Simulation summary

compound & symmetry & case & functional & remark & result \\
\hline
a-SiO$_2$ terminated by OH at an areal density of 4.1 nm⁻² & - & band of the umbrella of CH3 bonded to C (mixed with the wag of CH2 bonded to C and N; 3 modes per cell) at the reacting site after the step O-H* + Hf(NEtMe)4 → O-Hf(NEtMe)3* + HNEtMe, slab model with a cell area of 1.5 nm² & rev-vdW-DF2 & such values missed their lab check in r2SCAN+rVV10; one small patch, and a learned potential made the glass; the product may have lower forms & mean harmonic wavenumber weighted by IR intensity 1362 cm⁻¹ \\
clean Si(001)-2×1 & - & band of the bend of SiH bonded to three Si (2 modes per cell) at the reacting site after the step Si2H6(g) → Si2H5* + H* (at neighbouring atoms of two dimers in one row (bare Si and bare Ge)), 2.4 nm² cell & PBEsol & the product may have lower forms & mean harmonic wavenumber weighted by IR intensity 587 cm⁻¹ \\
sapphire (aluminium oxide) & - & ($\mathrm{Si_{Al}}$ + $\mathrm{H_{i}}$) complex, charge -1, C3 symmetry, local vibrational mode: the highest of 2, mainly a stretch of Si-H & PBEsol at r2SCAN's lattice & rough, as the stretch pulls hard on its neighbours & harmonic frequency 2681 cm⁻¹ \\
bare monoclinic HfO2(-111) & - & band of the rock of CH3 bonded to N (the 2nd highest in wavenumber of 3 such; 3 modes per cell) at the reacting site after the step SiMe3(NMe2) → SiMe3* + NMe2*, 1.3 nm² cell & r2SCAN+rVV10 & such values missed their lab check in r2SCAN+rVV10; the product may have lower forms & mean harmonic wavenumber weighted by IR intensity 1122 cm⁻¹; harmonic wavenumber with deuterium substituted for hydrogen 986 cm⁻¹ \\
clean (0001) surface of the β polymorph of Si$_3$N$_4$ & - & band of the N-C stretch of CH2 bonded to C and N (mixed with the rock of CH3 bonded to N; rock of CH3 bonded to C; the 2nd highest in wavenumber of 3 such; 2 modes per cell) at the reacting site after the step Hf(NEtMe)4 → Hf(NEtMe)3* + NEtMe*, slab model with a cell area of 1.5 nm² & PBEsol & such values missed their lab check in r2SCAN+rVV10; the product may have lower forms & mean harmonic wavenumber weighted by IR intensity 864 cm⁻¹ \\
AlN(10-10), with one NH2 on each top Al and one H on each top N & - & band of the N-C stretch of CH3 bonded to N (mixed with the N-C stretch of CH2 bonded to C and N; skeletal bend at Hf bonded to five N; the highest in wavenumber of 3 such; one mode per cell) at the reacting site after the step N-H* + Hf(NEtMe)4 → N-Hf(NEtMe)3* + HNEtMe, 0.9 nm² cell & r2SCAN+rVV10 & noisy force constants; the product may have lower forms & harmonic vibrational frequency 1139 cm⁻¹ \\
Ge(110) surface with all other sites capped by H & - & band of the wag of SiH2 bonded to C and Ge (mixed with the rock of CH3 bonded to Si; Si-C stretch of CH3 bonded to Si; one mode per cell) at the reacting site after the step SiH3CH3(g) → SiH2CH3* + H* (at two bonded surface atoms (bare Ge and bare Ge)), slab model with a cell area of 1.4 nm² & r2SCAN+rVV10 & the product may have lower forms & harmonic vibrational frequency 669 cm⁻¹; harmonic wavenumber with deuterium substituted for hydrogen 492 cm⁻¹ \\
4H-carborundum & - & ($\mathrm{C_{Si}}$ + $\mathrm{C_{i}}$) complex, 4H polytype, charge +1, Cs symmetry, local vibrational mode: the 3rd highest of 7 & RPBE at r2SCAN's lattice & - & harmonic frequency 1096 cm⁻¹ \\
bare Cu(111) & - & band of the up-and-down vibration of H bonded to three Cu (one mode per cell) at the reacting site after the step aniline → NHPh* + H* (aniline dissociates at a bond to H), 0.9 nm² cell & r2SCAN+rVV10 & such values missed their lab check in r2SCAN+rVV10; the product may have lower forms & harmonic vibrational frequency 1088 cm⁻¹; harmonic wavenumber with deuterium substituted for hydrogen 770 cm⁻¹ \\
β-gallia & C2/m & ($\mathrm{C_{O}}$ + $\mathrm{Ga_{i}}$) complex, charge +1, at a 3-fold site of O and a 4-fold site of Ga, C1 but nearly Cs symmetry, local vibrational mode: the only one & RPBE at r2SCAN's lattice & its lab check passed, but had no case like this & harmonic frequency 928 cm⁻¹ \\
m-zirconium oxide & - & ($\mathrm{V_{O}}$ + $\mathrm{H_{i}}$) complex, charge +1, at a 3-fold site of O, C1 symmetry, local vibrational mode: the highest of 2 & r2SCAN & the H fills the vacancy & harmonic frequency 1319 cm⁻¹; harmonic wavenumber with deuterium substituted for the hydrogen atom of the defect 947 cm⁻¹ \\
gaseous GaClBr & - & name: bromochlorogallium & ωB97X-D3(BJ) & - & harmonic vibrational frequency of mode 1 of 3 (ascending order) 101 cm⁻¹; harmonic vibrational frequency of mode 2 of 3 (ascending order) 292 cm⁻¹; harmonic vibrational frequency of mode 3 of 3 (ascending order) 414 cm⁻¹ \\